DFT results

* HfMnCoRh (F-43m): rMS-RPBEl density of states within about 0.2 eV of the Fermi energy 0.384 states/eV per atom, mean magnitude of the group velocity on the Fermi surface 4.152 10⁵ m/s, spin polarisation in the vicinity of the Fermi level 61.31 %, highest spin moment of any atom 3.815 Bohr magnetons
* Hf5NbC3 (P31m): DFT (LDA) density of states within about 0.2 eV of the Fermi energy 0.859 states/eV per atom
* CoNi4 (R-3m), under uniaxial strain of -1.2% in the [0001] direction: DFT-PBEsol density of states within about 0.2 eV of the Fermi energy 1.349 states/eV per atom, spin polarisation in the vicinity of the Fermi level -75.65 %, highest spin moment of any atom 1.652 Bohr magnetons, strain energy 1.943 meV atom⁻¹, tension-positive uniaxial stress -4.775 GPa
* ordered Mg0.25Zn0.75Pt (I4/mmm): SCAN density of states within about 0.2 eV of the Fermi energy 0.213 states/eV per atom
* Ti2Ni7 (C2/m): DFT (r2SCAN) density of states within about 0.2 eV of the Fermi energy 0.926 states/eV per atom
* Sr4Mg5La (P4/mmm): optB88-vdW density of states within about 0.2 eV of the Fermi energy 0.936 states/eV per atom
* CaCo2Ga2 (I4/mmm), keeping the CaCo2Si2 lattice: DFT (LDA) density of states within about 0.2 eV of the Fermi energy 0.679 states/eV per atom
* ZrCr2SiC4 (P3m1): DFT (r2SCAN) density of states within about 0.2 eV of the Fermi energy 0.477 states/eV per atom
* UNi4Al (F-43m), under biaxial strain of +3% in the (001) plane: LDA+SOC density of states within about 0.2 eV of the Fermi energy 1.312 states/eV per atom, strain energy 15.37 meV atom⁻¹, mean in-plane stress (negative in compression) 6.140 GPa
* Heusler MnCo2Sb (Fm-3m): DFT (r2SCAN) density of states within about 0.2 eV of the Fermi energy 0.195 states/eV per atom, mean magnitude of the group velocity on the Fermi surface 8.193 10⁵ m/s, spin polarisation in the vicinity of the Fermi level 99.81 %, highest spin moment of any atom 3.667 Bohr magnetons, orbital moment m_orb of the most strongly magnetic element 0.014 Bohr magnetons
* RuO2 (P42/mnm), -0.5% biaxial strain in the (110) plane: MS-B86bl density of states within about 0.2 eV of the Fermi energy 0.493 states/eV per atom, strain energy 1.276 meV atom⁻¹, mean in-plane stress (negative in compression) -3.333 GPa
* NbSe (P-6m2), keeping the NbS lattice: SCAN density of states within about 0.2 eV of the Fermi energy 0.525 states/eV per atom, mean magnitude of the group velocity on the Fermi surface 5.983 10⁵ m/s
* LuLi4 (I4/m): HSE03 density of states within about 0.2 eV of the Fermi energy 0.567 states/eV per atom
* GeTiSe3 (R-3), at 1.5 gigapascals: r²SCAN+D3(BJ) density of states within about 0.2 eV of the Fermi energy 0.500 states/eV per atom, spin polarisation in the vicinity of the Fermi level 70.70 %, highest spin moment of any atom 0.383 Bohr magnetons
* EuMgSb (I4/mmm): DFT (r2SCAN) density of states within about 0.2 eV of the Fermi energy 1.360 states/eV per atom, spin polarisation in the vicinity of the Fermi level 90.18 %, highest spin moment of any atom 6.533 Bohr magnetons
* Ag2SnSbS4 (P2/m): AM05 density of states within about 0.2 eV of the Fermi energy 0.215 states/eV per atom
* Ta5W3 (R32): DFT (r2SCAN) density of states within about 0.2 eV of the Fermi energy 0.992 states/eV per atom
* Pd6NiBi (P4/mmm), ε = +2% along [001], all other strain components zero: DFT (r2SCAN) density of states within about 0.2 eV of the Fermi energy 1.015 states/eV per atom, spin polarisation in the vicinity of the Fermi level -52.33 %, highest spin moment of any atom 1.193 Bohr magnetons
* Nb3B4 (Immm), +2% biaxial strain in the (100) plane: hybrid DFT (HSE06) (remark: doubtful: the k-mesh, or the interpolation on it, may be too coarse) density of states within about 0.2 eV of the Fermi energy 0.265 states/eV per atom
* ScZr2Au3Al3 (Amm2), +1% biaxial strain in the (001) plane: DFT-PBEsol density of states within about 0.2 eV of the Fermi energy 0.431 states/eV per atom, strain energy 2.384 meV atom⁻¹, mean in-plane stress (negative in compression) 2.035 GPa
* Mo5W4Al (P4/mmm), keeping the Ta5W4Al lattice: rVV10 density of states within about 0.2 eV of the Fermi energy 0.819 states/eV per atom
* TaPt2Al5 (I4/mmm): DFT (r2SCAN) density of states within about 0.2 eV of the Fermi energy 0.293 states/eV per atom, VRH shear modulus G 80.08 GPa, E_Hill 203.8 GPa, elastic modulus C11 253.4 GPa, elastic modulus C12 106.8 GPa, elastic modulus C13 114.1 GPa
* Au2InBi3 (P4/mmm): DFT (LDA) (remark: doubtful) density of states within about 0.2 eV of the Fermi energy 0.479 states/eV per atom
* UCr2 (Imma): DFT-PBEsol density of states within about 0.2 eV of the Fermi energy 1.622 states/eV per atom